Cu4O5 (C2/m) by a learned potential, on a structure that the potential relaxed and DFT didn't -> equilibrium volume V0 from ML force field relaxation only (no DFT relaxation) 10.41 Å³/atom, E_f (MLIP energy and geometry, not DFT-relaxed) -0.550 eV/atom, energy relative to competing phases from a machine-learning potential, on a geometry optimized with the potential but not with DFT 135 meV atom⁻¹